DFT results

rev-vdW-DF2 run on gaseous Pt(C10H5F7NO)2 (C10H5F7NO has SMILES [O-]C(=Cc1ccccn1)C(F)(F)C(F)(F)C(F)(F)F), from the crystal with space group P21/c, 2 formula units per primitive cell, hypothetical packing copied from the Pd analogue finished: lowest harmonic frequency = 11 1/cm